DFT results

Crystal & Symmetry & Case & Method & Result \\
\hline
Y2ScInN4 & P4mm & S substituting for N (next to 4 In, 1 Sc and 1 Y), 1 in 16 & PBEsol & calculated widest gap in the density of states around EF 0.391 eV; calculated E_LUMO − E_HOMO 0.000 eV \\
C15 YIr2 & Fd-3m & Zr substituting for Y, 1 in 8 & r²SCAN & substitution energy E_sub 0.50 eV \\